Simulation summary

compound & symmetry & theory & remark & calculated band gap [eV] \\
\hline
Ho3InS6 & Pnnm & HSE06 & 4f levels left out & 1.81 \\